Calculated properties

Crystal & Space group & System & Method & Remark & Result \\
\hline
niobium arsenide (NbAs) & I4$_{1}$md, No. 109 & freestanding 0.69-nm-thick (100)-oriented thin film, 4 atomic layers thick, [001] transport direction, T = 300 K & PBEsol + non-self-consistent spin-orbit coupling on rescaled r2SCAN geometries & not checked against measurements; a slightly lower magnetic state may exist & ballistic Landauer conductance per width 2.03 G₀/nm; ballistic Landauer conductance per cross-sectional area G/A 0.229 ×10¹⁵ S/m²; ballistic conductance per area normalized to the bulk value 11.4; fraction of bulk conductivity at the same constant scattering time 9.41 \\
Rh & Fm-3m & free-standing 0.66 nm thick (111) film, 3 atomic layers, with 8 O atoms/nm² adsorbed in an ordered layer on the top face, 300 K, current along [1-21] & r²SCAN & not checked against measurements; magnetic here, unlike the bulk, perhaps spuriously; functionals differ widely on its moments & Sharvin conductance per width G$_{Sh}$/W at a Fermi-level offset of -0.2 eV 13.5 G₀/nm; Sharvin conductance per width G$_{Sh}$/W at a Fermi-level offset of -0.1 eV 13.3 G₀/nm; Sharvin conductance per width G$_{Sh}$/W at a Fermi-level offset of +0.1 eV 12.1 G₀/nm; Sharvin conductance per width G$_{Sh}$/W at a Fermi-level offset of +0.2 eV 11.6 G₀/nm \\
tungsten (W) & Im$\bar{3}$m, No. 229 & freestanding 0.22-nm-thick (110)-oriented thin film, conduction along [1$\bar{1}$$\bar{1}$] at 300 K, thickness of 1 atomic plane & r²SCAN & not checked against measurements & Sharvin conductance per width G$_{Sh}$/W at a Fermi-level offset of -0.2 eV 8.94 G₀/nm; Sharvin conductance per width G$_{Sh}$/W at a Fermi-level offset of -0.1 eV 8.88 G₀/nm; Sharvin conductance per width G$_{Sh}$/W at a Fermi-level offset of +0.1 eV 8.87 G₀/nm; Sharvin conductance per width G$_{Sh}$/W at a Fermi-level offset of +0.2 eV 8.90 G₀/nm \\
iridium (Ir) & Fm$\bar{3}$m, No. 225 & freestanding 1.73-nm-thick (100)-oriented thin film, 9 atomic layers thick, [001] transport direction, T = 300 K & PBEsol + non-self-consistent spin-orbit coupling on rescaled r2SCAN geometries & not checked against measurements & ballistic Landauer conductance per width 33.4 G₀/nm; ballistic Landauer conductance per cross-sectional area G/A 1.50 ×10¹⁵ S/m²; ballistic conductance per area normalized to the bulk value 0.770; fraction of bulk conductivity at the same constant scattering time 0.593 \\
CoAl & Pm-3m & free-standing 1.4 nm thick (110) film, 7 atomic layers, 300 K, current along [1-10] & GGA-PBEsol & not checked against measurements & Sharvin conductance per width G$_{Sh}$/W at a Fermi-level offset of -0.2 eV 8.78 G₀/nm; Sharvin conductance per width G$_{Sh}$/W at a Fermi-level offset of -0.1 eV 8.03 G₀/nm; Sharvin conductance per width G$_{Sh}$/W at a Fermi-level offset of +0.1 eV 7.57 G₀/nm; Sharvin conductance per width G$_{Sh}$/W at a Fermi-level offset of +0.2 eV 10.2 G₀/nm \\
tantalum (Ta) & Im$\bar{3}$m, No. 229 & freestanding 0.7-nm-thick (110)-oriented thin film, thickness: 3 atomic layers, top-side adsorbate: ordered O at 6.5 atoms/nm², temperature: 300 K, transport direction: [1$\bar{1}$$\bar{1}$] & PBEsol + non-self-consistent spin-orbit coupling on rescaled r2SCAN geometries & not checked against measurements & ballistic Landauer conductance per width 8.23 G₀/nm; ballistic Landauer conductance per cross-sectional area G/A 0.916 ×10¹⁵ S/m²; ballistic conductance per area normalized to the bulk value 0.505; fraction of bulk conductivity at the same constant scattering time 0.268; G$_{bal}$/G$_{bal}$,clean along the same crystal direction 0.653 \\
Cu & Fm-3m & free-standing 1.86 nm thick (111) film, 9 atomic layers, with 9 H atoms/nm² adsorbed in an ordered layer on the top face, 300 K, current along [10-1] & PBEsol on rescaled r2SCAN geometries & not checked against measurements & Sharvin conductance per width G$_{Sh}$/W at a Fermi-level offset of -0.2 eV 19.9 G₀/nm; Sharvin conductance per width G$_{Sh}$/W at a Fermi-level offset of -0.1 eV 19.7 G₀/nm; Sharvin conductance per width G$_{Sh}$/W at a Fermi-level offset of +0.1 eV 19.3 G₀/nm; Sharvin conductance per width G$_{Sh}$/W at a Fermi-level offset of +0.2 eV 19.7 G₀/nm \\
nickel monoaluminide (NiAl) & Pm$\bar{3}$m, No. 221 & freestanding 1.07-nm-thick (111)-oriented thin film, 13 atomic layers, Al-terminated on both sides, ordered Cl adlayer of 7.1 atoms/nm² on the top surface, T = 300 K, transport along [10$\bar{1}$] & RPBE on rescaled r2SCAN geometries & not checked against measurements & Sharvin conductance per width G$_{Sh}$/W at a Fermi-level offset of -0.2 eV 10.3 G₀/nm; Sharvin conductance per width G$_{Sh}$/W at a Fermi-level offset of -0.1 eV 8.86 G₀/nm; Sharvin conductance per width G$_{Sh}$/W at a Fermi-level offset of +0.1 eV 10.3 G₀/nm; Sharvin conductance per width G$_{Sh}$/W at a Fermi-level offset of +0.2 eV 9.84 G₀/nm \\